monoclinic Ag8CdLi4Mg2Zn [P2/m]; r2SCAN meta-GGA (remark: doubtful: it includes the strain energy of another functional's geometry); energy relative to the composition-weighted average of Li2MgAg4Cd and Li2MgAg4Zn in their R-3m forms: -0.190 meV atom⁻¹